{"compound": "Mn3ZnO4", "space_group": "P-43m", "method": "PBEsol+SOC", "remark": "not the ground state; doubtful: it includes the strain energy of another functional's geometry", "enthalpy of mixing ΔH_mix from the F-43m end members ZnO and MnO [meV/atom]": -18.66}